| formula | symmetry | system | method | remark | result |
|---|---|---|---|---|---|
| wurtzite gallium mononitride | P6₃mc | substitutional Sc impurity at the Ga site adjacent to a substitutional Li impurity at the Ga site, spin-polarized, total moment 1 μB at charge state -1 and 0 μB at charge state -2 | DD-r2SCAN | such values missed their lab check | Eem^vert (e⁻ capture, initial q = -1) 1.47 eV; vertical absorption energy for exciting an electron from the defect at charge -2 to the conduction band 2.91 eV; vertical emission energy for radiative hole capture at charge state -2 0.78 eV; vertical optical ionization energy, hole to the valence band, initial charge state -1 2.22 eV |
| hexagonal MoP (molybdenum monophosphide) | P6̄m2 | F diffusing interstitially | r2SCAN | not checked against measurements | migration energy for three-dimensional diffusion excluding zero-point energy 2.64 eV; migration energy for three-dimensional diffusion including zero-point energy 2.61 eV |
| amorphous Y2O3 | - | one He atom, at one cell's lowest site, centred 2.35 Å from the nearest atom of the undisturbed glass, closest contact He to Y 2.45 Å | PBE0-D3(BJ) on r2SCAN+rVV10 geometries | not checked against measurements; a learned potential made the glass | incorporation energy E_inc (free-gas reference, negative means bound) 0.23 eV |
| F-transfer step from adsorbed Al(CH₃)F₂ to the Rh(100) surface, Al(CH₃)F₂* → Al(CH₃)F* + F* | - | - | rev-vdW-DF2 | this method missed its lab check | energy barrier for the surface reaction from the adsorbed initial state 0.85 eV; transition-state energy relative to the gas-phase reactant -0.38 eV |